Simulation summary

Task: estimate the DFT-PBE result for the (100) surface of NbRh (space group P4/mmm).
Answer: surface energy γ 2.43 J m-2